- HfCoRh2 (P4/mmm): r²SCAN maximum ρλ over the transport axes 11.7 ×10⁻¹⁶ Ω m², degree of transport spin polarisation -23 %